Simulation summary

## Sc3Au2In3 in P-62m, no. 189, (11-21) slab
r2SCAN results
remark: on the ScAu side of (11−21), C next to Sc, H to Au and Sc
r2SCAN E_act for surface dissociation of CH4 (gas-phase initial state): 0.867 eV
Ea(CH4* dissociation, r2SCAN): 1.08 eV
DFT-r2SCAN transition-state energy for bond cleavage in CH4: 0.87 eV
final-state energy for CH4 dissociation onto adjacent sites (r2SCAN): -0.11 eV

## Y2PS in R-3m, (10-17) surface
r2SCAN results
E_vac − EF: 3.2 eV

## GdCu3Al2 in Cmmm, no. 65
r2SCAN results
total magnetic moment per atom: 0.0 μB per atom

## LiMn2I6 in P-31m, no. 162
r²SCAN+rVV10 results
maximum atomic magnetic moment μ_max: 4.35 μ_B
μ0M: 0.36 T
modulus of the electron spin polarization P(EF): 100 %
lowest energy among non-FM spin configurations, referenced to FM: 5 meV per magnetic atom